Relaxed structures from a DFT study of an As vacancy near the interface of HfO2 on In-terminated InAs(001)

They can include metastable forms and reference structures, such as a clean host or a free molecule. Learned potentials proposed many of the starting structures, and made any amorphous part.

A periodic cell (As39H2Hf42In48O95, charge +2, net moment 1 μB), relaxed in r2SCAN:
226
Lattice="12.2171 0 0 0 12.2171 0 -0.5656 0.4822 28.2393" pbc="T T T"
O 0.819 0.752 0.037
In 11.999 2.771 0.214
In 5.878 3.251 0.156
In 8.616 6.902 0.395
In 9.298 11.925 0.426
In 2.86 0.172 0.644
In 2.75 6.53 0.757
As 10.66 7.979 1.612
As 1.189 4.64 1.699
As 7.342 4.92 1.672
As 7.355 10.791 1.746
As 10.349 1.639 1.851
As 4.556 1.695 1.917
As 4.517 8.049 1.869
As 1.315 10.735 1.981
In 2.879 3.258 3.222
In 8.845 3.357 3.213
In 11.9 6.237 3.191
In 8.997 9.308 3.2
In 12.006 0.153 3.32
In 5.876 6.338 3.339
In 5.984 0.102 3.368
In 2.863 9.301 3.471
As 1.334 1.729 4.793
As 7.386 1.793 4.827
As 4.325 4.8 4.833
As 10.429 4.752 4.819
As 1.254 7.703 4.83
As 7.504 7.829 4.856
As 10.443 10.82 4.857
As 4.393 10.921 4.947
In 9.219 0.503 6.114
In 5.683 9.096 6.223
In 12.039 3.256 6.319
In 2.799 0.236 6.396
In 5.826 3.274 6.379
In 2.77 6.24 6.396
In 8.928 6.238 6.398
In 12.037 9.312 6.359
As 4.334 1.731 7.916
As 10.57 1.716 7.946
As 7.39 4.747 7.912
As 10.492 7.774 7.884
As 1.377 10.795 7.88
As 1.271 4.748 7.967
As 4.332 7.734 7.969
In 5.888 12.302 9.294
In 8.971 3.251 9.394
In -0.159 12.272 9.395
In 2.818 3.236 9.493
In 5.887 6.235 9.483
In 12.006 6.301 9.528
In 2.857 9.301 9.51
In 9.257 8.967 9.824
As 7.429 1.654 10.764
As 1.264 1.653 10.921
As 4.289 4.818 11.027
As 10.404 4.793 10.99
As 4.453 10.8 10.955
As 7.36 7.729 11.106
As 1.316 7.828 11.084
As 10.677 10.743 11.058
In 8.879 12.245 12.229
In 5.972 3.262 12.306
In 11.917 3.178 12.414
In 2.842 12.349 12.381
In 8.909 6.221 12.683
In 2.781 6.32 12.687
In 5.95 9.381 12.67
In 0.01 9.342 12.861
As 4.502 1.652 13.69
As 10.202 1.674 13.732
As 1.246 4.561 14.035
As 7.757 10.753 13.998
As 7.309 4.647 14.14
As 10.577 7.631 14.195
As 4.284 7.953 14.191
As 1.526 11.084 14.266
In 6.027 12.338 15.129
In 11.788 0.431 15.338
In 3.108 3.157 15.261
In 8.524 2.707 15.521
In 11.532 5.518 15.532
In 5.595 6.1 15.503
In 9.488 9.315 15.886
In 3.237 9.729 15.97
O 11.091 10.776 16.043
O 10.067 4.127 16.134
O 3.91 4.919 16.061
O 5.152 10.807 16.225
O 6.696 1.697 16.439
O 2.742 1.696 16.622
O -0.134 2.01 16.779
H 8.108 9.335 16.913
O 9.443 1.679 17.186
O 1.57 9.254 17.317
O 5.619 6.342 17.647
O 10.86 8.368 17.552
O 11.788 5.37 17.69
O 8.432 6.554 17.651
Hf 10.711 3.222 17.838
O 4.135 9.053 17.82
Hf -0.236 10.144 17.758
Hf 1.46 1.701 18.03
Hf 3.866 5.303 18.077
Hf 5.687 10.368 18.185
Hf 5.841 1.825 18.275
O 4.697 3.371 18.292
O 0.784 11.946 18.279
O 2.279 3.922 18.55
Hf 10.232 6.713 18.511
O 7.532 11.401 18.532
O 4.91 12.294 18.489
O 10.115 10.89 18.611
O 2.291 6.545 18.701
Hf 9.081 0.496 18.809
Hf 7.076 6.813 19.002
O 6.908 8.888 19.02
Hf 2.583 8.678 19.097
O 0.111 3.09 19.204
O 9.748 4.604 19.151
O 7.558 2.039 19.262
Hf 0.769 5.165 19.446
O 10.029 2.132 19.646
O 2.593 1.291 19.686
O 0.463 9.62 19.685
Hf 8.638 9.964 19.735
O 2.895 10.603 19.75
O 9.026 7.78 19.866
O 11.759 6.876 19.968
O 4.362 5.122 20.051
O 7.234 5.081 20.079
Hf 3.471 3.229 20.233
O 4.338 7.914 20.184
O 5.332 10.464 20.243
Hf 8.466 3.509 20.325
O 5.05 1.91 20.415
Hf 1.226 11.508 20.422
Hf 4.237 12.137 20.455
O 11.728 12.529 20.566
O 8.996 11.856 20.751
O 2.14 4.916 20.994
Hf 11.539 2.38 21.107
O 1.841 7.864 21.119
O 10.224 9.541 21.242
Hf -0.058 8.418 21.275
O -0.293 4.548 21.385
Hf 3.462 6.515 21.421
O 6.878 7.31 21.473
Hf 5.614 8.911 21.494
O 7.673 9.773 21.7
O 1.231 2.531 21.826
O 2.652 12.172 21.836
O 5.804 12.362 21.893
O 9.724 3.239 21.993
O 6.977 3.296 22.027
O 8.879 5.859 22.045
Hf 8.876 7.961 22.016
Hf 10.569 11.518 22.087
O 0.405 10.467 22.173
O 3.731 2.926 22.276
Hf 6.901 5.315 22.329
O 4.997 5.618 22.521
Hf 5.512 1.979 22.587
O 11.192 1.17 22.712
O 10.856 7.451 22.652
Hf 10.565 5.108 22.806
O 4.223 8.07 22.775
Hf 1.418 4.474 22.888
Hf 7.153 11.419 23.14
Hf 2.323 1.465 23.218
O 5.584 10.12 23.224
O 2.734 5.885 23.327
O 9.034 12.267 23.418
O 0.09 5.652 23.831
Hf 9.828 1.966 23.963
O 8.603 8.07 23.979
O 10.84 10.629 24.044
O 4.082 1.07 24.104
O 6.695 1.076 24.079
O 11.102 3.524 24.125
O 1.895 3.168 24.327
O 6.86 5.364 24.348
O 1.026 0.443 24.36
Hf 4.531 6.154 24.437
Hf 0.728 10.606 24.366
Hf 4.262 9.269 24.543
O 9.832 5.75 24.681
O 0.387 8.601 24.693
O 2.744 10.594 24.715
Hf 10.593 7.846 24.806
O 8.386 3.046 24.882
O 7.754 10.547 24.951
O 5.76 7.832 25.061
O 3.196 7.665 25.262
O 10.622 0.97 25.521
O 4.146 4.556 25.453
Hf 9.603 11.22 25.638
Hf 11.592 4.83 25.709
Hf 7.474 8.602 25.709
Hf 6.998 1.843 25.931
Hf 8.256 4.896 25.87
O 9.713 9.154 26.047
O 5.057 10.463 26.036
Hf 3.923 12.267 25.985
Hf 1.354 7.392 26.094
O 1.381 5.362 26.182
Hf 0.315 1.019 26.281
Hf 2.529 3.686 26.293
O 11.531 6.838 26.252
O 0.214 11.126 26.318
O 8.205 0.506 26.635
O 2.419 1.437 26.553
O 0.278 3.144 26.563
O 8.104 6.779 26.609
O 5.27 1.302 26.696
O 6.91 3.662 26.963
O 10.041 4.346 26.969
H 2.913 6.735 27.418
O 1.013 8.467 27.747
O 6.918 8.92 27.659
O 10.075 11.196 27.665
O 3.513 11.49 27.852
O 3.341 4.071 28.013
In -0.416 10.026 28.138
In 5.162 10.104 28.185

A periodic cell (As39H2Hf42In48O95, charge +2, net moment 1 μB), relaxed in r2SCAN:
226
Lattice="12.2171 0 0 0 12.2171 0 -0.5656 0.4822 28.2393" pbc="T T T"
O 0.829 0.742 0.048
In 11.998 2.775 0.225
In 5.896 3.323 0.205
In 8.618 6.925 0.408
In 9.282 11.908 0.439
In 2.878 0.195 0.64
In 2.753 6.55 0.774
As 10.643 8.011 1.649
As 1.186 4.655 1.703
As 10.334 1.644 1.846
As 7.32 5.008 1.753
As 7.346 10.798 1.783
As 4.568 1.715 1.925
As 4.524 8.069 1.879
As 1.342 10.75 2.001
In 2.886 3.284 3.229
In 8.84 3.383 3.216
In 11.899 6.255 3.2
In 12.002 0.166 3.319
In 8.953 9.282 3.281
In 5.94 0.095 3.416
In 5.902 6.479 3.481
In 2.916 9.325 3.521
As 1.316 1.766 4.778
As 7.384 1.805 4.819
As 4.343 4.822 4.838
As 10.406 4.792 4.825
As 1.264 7.723 4.825
As 10.46 10.826 4.861
As 4.422 10.887 5.014
As 7.4 8.049 5.061
In 9.249 0.531 6.083
In 2.807 0.262 6.346
In 12.041 3.306 6.323
In 5.824 3.272 6.399
In 2.843 6.314 6.406
In 8.882 6.31 6.373
In 12.059 9.328 6.381
In 6.007 9.718 6.816
As 4.365 1.677 7.914
As 10.589 1.734 7.931
As 1.332 4.766 7.939
As 7.391 4.768 7.904
As 10.528 7.743 7.879
As 4.411 7.843 7.901
As 1.418 10.8 7.88
In 5.93 11.975 8.996
In 8.928 3.202 9.389
In 5.845 6.264 9.447
In -0.15 12.259 9.378
In 2.844 3.199 9.466
In 12.017 6.245 9.52
In 2.87 9.236 9.522
In 9.288 8.915 9.826
As 7.347 1.489 10.585
As 1.268 1.644 10.903
As 4.458 10.793 10.918
As 4.296 4.798 10.999
As 10.382 4.751 10.969
As 10.676 10.734 11.046
As 7.357 7.706 11.091
As 1.3 7.789 11.085
In 5.968 3.149 12.199
In 8.843 12.239 12.181
In 11.912 3.156 12.403
In 2.85 12.321 12.355
In 5.94 9.373 12.639
In 8.892 6.187 12.67
In 2.788 6.292 12.683
In -0.003 9.323 12.852
As 4.494 1.63 13.676
As 10.187 1.648 13.702
As 1.234 4.545 14.026
As 7.748 10.744 13.973
As 7.279 4.573 14.065
As 10.555 7.613 14.182
As 4.296 7.931 14.179
As 1.523 11.064 14.244
In 6.024 12.323 15.128
In 3.101 3.141 15.25
In 11.778 0.421 15.327
In 8.52 2.688 15.508
In 11.518 5.507 15.526
In 5.599 6.055 15.48
In 9.486 9.303 15.886
In 3.236 9.71 15.964
O 11.09 10.767 16.037
O 10.053 4.114 16.125
O 3.904 4.9 16.051
O 5.144 10.797 16.224
O 6.689 1.681 16.435
O 2.734 1.685 16.614
O -0.141 2 16.769
H 8.097 9.344 16.901
O 9.438 1.669 17.179
O 1.567 9.251 17.314
O 10.854 8.361 17.544
O 5.622 6.321 17.627
O 8.428 6.551 17.646
O 11.778 5.361 17.684
Hf 10.703 3.214 17.834
O 4.131 9.042 17.818
Hf -0.241 10.139 17.756
Hf 1.454 1.694 18.025
Hf 3.861 5.296 18.067
Hf 5.68 10.361 18.187
Hf 5.836 1.816 18.273
O 4.693 3.364 18.288
O 0.777 11.941 18.28
O 2.274 3.916 18.542
Hf 10.227 6.707 18.511
O 7.525 11.395 18.532
O 4.903 12.287 18.489
O 10.109 10.881 18.606
O 2.287 6.54 18.693
Hf 9.076 0.489 18.806
Hf 7.068 6.806 18.993
O 6.902 8.881 19.018
O 9.741 4.598 19.144
Hf 2.579 8.672 19.096
O 0.106 3.084 19.199
O 7.554 2.035 19.257
Hf 0.765 5.159 19.441
O 10.024 2.127 19.641
O 2.591 1.292 19.681
O 0.457 9.614 19.683
Hf 8.632 9.959 19.737
O 2.89 10.598 19.749
O 9.02 7.775 19.865
O 4.359 5.121 20.04
O 11.755 6.871 19.963
O 7.231 5.08 20.077
Hf 3.47 3.225 20.226
O 4.334 7.912 20.184
O 5.328 10.461 20.244
Hf 8.459 3.505 20.322
O 5.048 1.904 20.414
Hf 1.219 11.5 20.423
Hf 4.232 12.134 20.456
O 11.724 12.525 20.57
O 8.996 11.852 20.745
O 2.137 4.909 20.987
Hf 11.531 2.375 21.107
O 1.837 7.858 21.115
O 10.219 9.536 21.241
Hf -0.063 8.413 21.275
O -0.298 4.545 21.384
Hf 3.461 6.509 21.417
O 6.875 7.307 21.479
Hf 5.612 8.908 21.497
O 7.669 9.772 21.701
O 1.221 2.527 21.828
O 2.644 12.17 21.834
O 5.796 12.36 21.901
O 9.718 3.235 21.991
O 6.973 3.293 22.026
O 8.878 5.856 22.046
Hf 8.872 7.959 22.019
Hf 10.563 11.515 22.089
O 0.399 10.459 22.175
O 3.723 2.921 22.271
Hf 6.901 5.312 22.335
O 4.994 5.607 22.516
Hf 5.506 1.977 22.592
O 11.183 1.168 22.715
O 10.855 7.448 22.655
Hf 10.561 5.102 22.81
O 4.224 8.059 22.777
Hf 1.416 4.469 22.885
Hf 2.316 1.463 23.218
O 5.578 10.114 23.227
Hf 7.143 11.42 23.154
O 2.73 5.881 23.32
O 9.026 12.264 23.414
O 0.087 5.643 23.833
Hf 9.816 1.962 23.968
O 8.6 8.07 23.981
O 10.834 10.628 24.05
O 4.076 1.068 24.102
O 6.693 1.08 24.087
O 11.089 3.52 24.132
O 1.888 3.167 24.33
O 1.023 0.441 24.367
O 6.858 5.365 24.352
Hf 4.528 6.153 24.431
Hf 0.72 10.602 24.373
Hf 4.256 9.263 24.548
O 9.829 5.752 24.686
O 0.383 8.6 24.703
O 2.738 10.589 24.713
Hf 10.589 7.845 24.811
O 8.379 3.047 24.895
O 7.749 10.548 24.959
O 5.754 7.828 25.068
O 3.186 7.658 25.26
O 4.143 4.552 25.442
O 10.618 0.967 25.523
Hf 9.599 11.217 25.65
Hf 11.591 4.827 25.712
Hf 7.469 8.6 25.714
Hf 6.991 1.847 25.949
Hf 8.255 4.898 25.882
O 5.047 10.456 26.039
Hf 3.914 12.259 25.981
Hf 1.35 7.392 26.108
O 9.705 9.15 26.052
O 1.38 5.36 26.189
Hf 0.313 1.02 26.285
Hf 2.536 3.687 26.297
O 11.53 6.835 26.256
O 0.21 11.127 26.325
O 8.201 0.505 26.644
O 2.418 1.442 26.555
O 0.271 3.14 26.575
O 8.095 6.78 26.625
O 5.268 1.277 26.688
O 6.907 3.669 26.988
O 10.037 4.352 26.973
H 2.908 6.745 27.431
O 6.923 8.938 27.661
O 10.075 11.196 27.675
O 1.006 8.473 27.759
O 3.507 11.493 27.853
O 3.359 4.08 28.011
In -0.406 10.045 28.163
In 5.171 10.126 28.195

A periodic cell (As39H2Hf42In48O95, charge +2, net moment 1 μB), relaxed in r2SCAN:
226
Lattice="12.2171 0 0 0 12.2171 0 -0.5656 0.4822 28.2393" pbc="T T T"
O 0.824 0.726 0.039
In 11.98 2.753 0.226
In 5.874 3.253 0.173
In 8.598 6.903 0.417
In 9.271 11.898 0.443
In 2.826 0.141 0.691
In 2.726 6.526 0.767
As 10.638 7.992 1.642
As 1.16 4.633 1.702
As 7.353 4.888 1.699
As 7.335 10.781 1.787
As 10.328 1.615 1.865
As 4.534 1.682 1.923
As 4.496 8.052 1.866
As 1.218 10.749 2.049
In 2.838 3.234 3.227
In 11.879 6.233 3.206
In 8.826 3.29 3.286
In 5.86 6.322 3.322
In 9.026 9.345 3.28
In 5.995 0.144 3.412
In 11.862 0.125 3.469
In 2.844 9.311 3.473
As 1.311 1.698 4.808
As 10.418 4.738 4.828
As 4.28 4.811 4.805
As 1.222 7.722 4.83
As 7.506 7.785 4.84
As 7.428 1.726 4.927
As 4.382 10.918 4.941
As 10.23 10.913 5.063
In 5.648 9.03 6.151
In 11.956 3.168 6.331
In 5.797 3.259 6.313
In 11.964 9.349 6.328
In 2.798 0.225 6.424
In 2.725 6.221 6.401
In 8.915 6.205 6.425
In 8.547 12.315 6.763
As 10.455 1.622 7.88
As 4.375 1.716 7.904
As 1.253 4.681 7.942
As 7.384 4.691 7.905
As 4.319 7.71 7.945
As 10.524 7.734 7.878
As 1.35 10.785 7.876
In 6.25 12.315 8.95
In 9.046 3.238 9.409
In -0.181 12.322 9.363
In 2.858 3.216 9.475
In 5.913 6.221 9.455
In -0.148 6.289 9.517
In 2.917 9.352 9.495
In 9.325 8.937 9.828
As 7.444 1.672 10.743
As 4.64 10.898 10.749
As 1.296 1.645 10.902
As 4.302 4.827 11.008
As 10.448 4.812 10.99
As 10.703 10.758 11.05
As 7.386 7.724 11.075
As 1.37 7.852 11.054
In 8.887 12.256 12.217
In 5.985 3.257 12.288
In 2.956 12.325 12.277
In 11.956 3.175 12.404
In 5.958 9.421 12.577
In 8.928 6.228 12.675
In 2.81 6.337 12.679
In 0.043 9.354 12.834
As 4.519 1.654 13.677
As 10.233 1.674 13.717
As 1.27 4.578 14.024
As 7.757 10.751 13.969
As 7.323 4.649 14.119
As 10.607 7.643 14.175
As 4.325 7.98 14.154
As 1.595 11.092 14.194
In 6.047 12.342 15.127
In 11.841 0.437 15.313
In 3.124 3.163 15.255
In 8.546 2.71 15.509
In 11.549 5.526 15.525
In 5.614 6.114 15.493
In 9.528 9.318 15.88
In 3.257 9.736 15.956
O 11.141 10.786 16.023
O 10.084 4.134 16.122
O 3.932 4.927 16.05
O 5.168 10.818 16.224
O 6.71 1.702 16.433
O 2.755 1.706 16.618
O -0.117 2.012 16.771
H 8.137 9.369 16.889
O 9.456 1.691 17.178
O 1.588 9.271 17.306
O 10.876 8.375 17.542
O 5.632 6.354 17.637
O 8.443 6.565 17.643
O 11.8 5.376 17.684
Hf 10.726 3.228 17.831
O 4.146 9.059 17.813
Hf -0.217 10.157 17.753
Hf 1.475 1.71 18.03
Hf 3.879 5.312 18.07
Hf 5.696 10.377 18.186
Hf 5.853 1.831 18.272
O 4.713 3.381 18.288
O 0.799 11.955 18.283
O 2.292 3.931 18.542
Hf 10.243 6.72 18.506
O 7.541 11.412 18.526
O 4.919 12.303 18.489
O 10.125 10.894 18.593
O 2.302 6.554 18.694
Hf 9.093 0.503 18.8
Hf 7.088 6.823 18.996
O 6.923 8.898 19.006
O 9.758 4.612 19.14
Hf 2.595 8.687 19.091
O 0.124 3.097 19.201
O 7.572 2.047 19.255
Hf 0.781 5.172 19.443
O 10.042 2.14 19.638
O 2.612 1.311 19.684
O 0.476 9.622 19.68
Hf 8.648 9.973 19.731
O 2.905 10.612 19.746
O 9.034 7.784 19.863
O 4.373 5.138 20.043
O 11.767 6.88 19.962
O 7.244 5.09 20.074
Hf 3.49 3.239 20.228
O 4.342 7.928 20.186
O 5.342 10.471 20.243
Hf 8.475 3.519 20.318
O 5.068 1.918 20.414
Hf 1.232 11.506 20.428
Hf 4.246 12.147 20.455
O 11.74 12.534 20.568
O 9.014 11.862 20.735
O 2.151 4.916 20.99
Hf 11.545 2.384 21.107
O 1.845 7.866 21.117
O 10.23 9.546 21.235
Hf -0.054 8.421 21.273
O -0.287 4.555 21.385
Hf 3.468 6.523 21.42
O 6.882 7.319 21.471
Hf 5.618 8.92 21.501
O 7.678 9.783 21.701
O 1.23 2.534 21.833
O 2.657 12.179 21.833
O 5.805 12.367 21.901
O 9.728 3.245 21.988
O 6.982 3.302 22.026
O 8.883 5.866 22.045
Hf 8.879 7.969 22.017
Hf 10.571 11.522 22.087
O 0.407 10.465 22.173
O 3.735 2.923 22.273
Hf 6.906 5.321 22.33
O 5 5.619 22.519
Hf 5.518 1.985 22.591
O 11.187 1.175 22.71
O 10.86 7.455 22.651
Hf 10.566 5.109 22.809
O 4.228 8.071 22.78
Hf 1.421 4.478 22.886
Hf 2.325 1.467 23.223
O 5.581 10.122 23.233
Hf 7.148 11.422 23.159
O 2.736 5.89 23.323
O 9.03 12.269 23.407
O 0.089 5.649 23.835
Hf 9.822 1.966 23.966
O 8.603 8.072 23.98
O 10.835 10.63 24.044
O 4.082 1.072 24.112
O 6.695 1.078 24.088
O 11.094 3.524 24.13
O 1.891 3.173 24.328
O 6.86 5.369 24.349
O 1.022 0.44 24.357
Hf 4.532 6.157 24.437
Hf 0.722 10.603 24.372
Hf 4.259 9.272 24.555
O 9.829 5.751 24.684
O 0.385 8.599 24.698
O 2.738 10.593 24.718
Hf 10.592 7.844 24.808
O 8.381 3.044 24.888
O 7.754 10.548 24.964
O 5.76 7.836 25.069
O 3.193 7.664 25.267
O 10.619 0.968 25.52
O 4.141 4.56 25.452
Hf 9.606 11.218 25.65
Hf 11.586 4.826 25.716
Hf 7.477 8.598 25.722
Hf 6.996 1.842 25.944
Hf 8.252 4.895 25.878
Hf 3.909 12.276 25.998
Hf 1.35 7.39 26.101
O 9.712 9.149 26.05
O 5.041 10.467 26.053
O 1.374 5.358 26.187
Hf 0.319 1.021 26.278
Hf 2.528 3.685 26.297
O 11.528 6.835 26.255
O 0.2 11.125 26.321
O 2.413 1.449 26.537
O 8.205 0.506 26.647
O 0.265 3.138 26.577
O 8.098 6.776 26.626
O 5.269 1.292 26.709
O 6.903 3.663 26.967
O 10.032 4.343 26.973
H 2.895 6.734 27.428
O 6.91 8.921 27.668
O 10.063 11.186 27.675
O 1.001 8.47 27.753
O 3.477 11.491 27.863
O 3.341 4.073 28.016
In -0.424 10.028 28.155
In 5.154 10.114 28.197

A periodic cell (As39H2Hf42In48O95, charge +3), relaxed in r2SCAN:
226
Lattice="12.2171 0 0 0 12.2171 0 -0.5656 0.4822 28.2393" pbc="T T T"
O 0.816 0.75 0.035
In 5.87 3.211 0.112
In 11.997 2.766 0.202
In 8.616 6.889 0.386
In 9.307 11.926 0.417
In 2.866 0.175 0.624
In 2.754 6.526 0.747
As 7.335 4.893 1.633
As 10.665 7.965 1.597
As 1.192 4.634 1.689
As 7.359 10.791 1.731
As 10.355 1.636 1.848
As 4.558 1.689 1.911
As 4.522 8.043 1.863
As 1.324 10.729 1.954
In 2.881 3.254 3.203
In 8.842 3.362 3.184
In 11.903 6.228 3.175
In 8.999 9.305 3.163
In 5.987 0.095 3.349
In 12.025 0.146 3.29
In 5.877 6.302 3.296
In 2.86 9.3 3.449
As 1.343 1.72 4.784
As 7.39 1.791 4.809
As 10.432 4.74 4.805
As 4.324 4.792 4.824
As 1.258 7.697 4.816
As 7.521 7.789 4.805
As 10.457 10.806 4.825
As 4.404 10.912 4.942
In 9.288 0.541 6.026
In 5.625 8.976 6.101
In 12.039 3.245 6.305
In 12.036 9.3 6.335
In 2.777 0.195 6.379
In 5.862 3.297 6.356
In 2.767 6.233 6.383
In 8.939 6.229 6.378
As 10.558 1.714 7.939
As 4.268 1.796 7.868
As 1.243 4.767 7.949
As 7.382 4.776 7.908
As 10.495 7.768 7.873
As 1.343 10.799 7.875
As 4.326 7.732 7.962
In 8.98 3.292 9.355
In -0.17 12.286 9.402
In 2.766 3.29 9.496
In 5.877 6.245 9.492
In 12.005 6.306 9.53
In 2.818 9.298 9.47
In 5.491 0.509 9.738
In 9.338 8.888 9.893
As 7.484 1.723 10.833
As 1.258 1.661 10.926
As 4.284 4.827 11.034
As 10.402 4.796 10.993
As 4.397 10.756 11.001
As 7.357 7.735 11.114
As 1.314 7.835 11.088
As 10.688 10.744 11.073
In 8.881 12.214 12.265
In 11.914 3.183 12.425
In 5.976 3.323 12.37
In 2.792 12.35 12.431
In 8.909 6.224 12.695
In 2.773 6.324 12.696
In 5.976 9.377 12.719
In 0.015 9.343 12.887
As 4.492 1.663 13.683
As 10.194 1.68 13.732
As 1.244 4.564 14.042
As 7.751 10.762 14.041
As 7.327 4.674 14.184
As 10.579 7.628 14.202
As 4.271 7.961 14.192
As 1.501 11.086 14.305
In 6.005 12.354 15.142
In 3.108 3.165 15.276
In 11.753 0.439 15.367
In 8.524 2.697 15.54
In 11.53 5.513 15.543
In 5.589 6.121 15.518
In 9.505 9.281 15.931
In 3.237 9.734 15.987
O 11.089 10.766 16.048
O 10.065 4.12 16.138
O 3.909 4.931 16.06
O 5.144 10.81 16.224
O 6.699 1.707 16.436
O 2.751 1.691 16.62
O -0.123 2.02 16.776
H 8.088 9.33 16.902
O 9.463 1.661 17.183
O 1.575 9.251 17.319
O 10.864 8.36 17.552
O 11.79 5.362 17.692
O 5.62 6.348 17.651
O 8.436 6.555 17.651
Hf 10.717 3.219 17.847
O 4.142 9.048 17.823
Hf -0.227 10.145 17.767
Hf 1.469 1.698 18.032
Hf 3.867 5.306 18.083
Hf 5.693 10.367 18.189
Hf 5.844 1.83 18.283
O 4.699 3.375 18.287
O 0.786 11.946 18.274
O 2.283 3.922 18.549
Hf 10.234 6.703 18.52
O 7.539 11.397 18.53
O 4.919 12.295 18.487
O 10.119 10.88 18.613
O 2.292 6.545 18.703
Hf 9.088 0.489 18.815
Hf 7.08 6.811 19.006
O 6.912 8.886 19.021
Hf 2.59 8.675 19.104
O 0.119 3.085 19.204
O 9.754 4.605 19.154
O 7.569 2.039 19.257
Hf 0.774 5.164 19.451
O 10.034 2.132 19.644
O 2.602 1.292 19.685
O 0.469 9.616 19.687
Hf 8.64 9.96 19.74
O 2.898 10.606 19.744
O 9.028 7.776 19.868
O 11.764 6.874 19.969
O 4.367 5.123 20.052
O 7.237 5.076 20.077
Hf 3.476 3.229 20.234
O 4.339 7.913 20.186
O 5.335 10.462 20.24
Hf 8.47 3.506 20.328
O 5.059 1.912 20.41
Hf 1.231 11.504 20.429
Hf 4.242 12.137 20.452
O 11.731 12.524 20.561
O 8.998 11.852 20.753
O 2.147 4.914 20.996
Hf 11.547 2.375 21.107
O 1.846 7.862 21.122
O 10.229 9.537 21.243
Hf -0.054 8.415 21.28
O -0.286 4.545 21.382
Hf 3.468 6.514 21.427
O 6.881 7.305 21.47
Hf 5.618 8.909 21.494
O 7.677 9.768 21.699
O 1.238 2.528 21.824
O 2.658 12.168 21.835
O 5.81 12.362 21.888
O 9.732 3.233 21.993
O 6.985 3.292 22.025
O 8.883 5.853 22.043
Hf 8.88 7.955 22.017
Hf 10.574 11.513 22.088
O 0.412 10.464 22.172
O 3.737 2.92 22.274
Hf 6.904 5.312 22.328
O 5 5.612 22.524
Hf 5.519 1.977 22.585
O 11.202 1.163 22.711
O 10.859 7.444 22.651
Hf 10.571 5.105 22.803
O 4.229 8.067 22.776
Hf 1.423 4.471 22.89
Hf 7.159 11.416 23.135
Hf 2.329 1.461 23.217
O 5.587 10.121 23.22
O 2.739 5.881 23.333
O 9.04 12.265 23.418
O 0.095 5.652 23.829
Hf 9.837 1.965 23.958
O 8.609 8.065 23.98
O 10.847 10.626 24.041
O 4.088 1.069 24.105
O 6.698 1.069 24.076
O 11.114 3.521 24.121
O 1.904 3.164 24.326
O 6.863 5.362 24.348
O 1.031 0.44 24.359
Hf 4.538 6.151 24.442
Hf 0.737 10.603 24.364
Hf 4.269 9.269 24.541
O 9.838 5.744 24.678
O 0.393 8.598 24.688
O 2.751 10.594 24.718
Hf 10.599 7.842 24.805
O 8.392 3.042 24.876
O 7.761 10.543 24.945
O 5.766 7.832 25.061
O 3.204 7.664 25.263
O 10.625 0.967 25.52
O 4.153 4.559 25.47
Hf 9.608 11.217 25.63
Hf 11.597 4.827 25.706
Hf 7.48 8.6 25.705
Hf 7.007 1.84 25.923
Hf 8.262 4.893 25.862
O 9.722 9.152 26.047
O 5.07 10.469 26.029
Hf 3.936 12.271 25.982
Hf 1.36 7.389 26.085
O 1.385 5.36 26.179
Hf 0.316 1.014 26.276
Hf 2.528 3.682 26.291
O 11.536 6.835 26.25
O 0.218 11.121 26.315
O 8.207 0.5 26.632
O 2.422 1.427 26.558
O 0.285 3.14 26.558
O 8.111 6.776 26.602
O 5.27 1.327 26.701
O 6.921 3.658 26.954
O 10.047 4.341 26.968
H 2.923 6.726 27.414
O 1.02 8.461 27.741
O 6.922 8.914 27.658
O 10.079 11.192 27.662
O 3.529 11.489 27.851
O 3.327 4.051 28.023
In -0.418 10.012 28.118
In 5.166 10.096 28.172
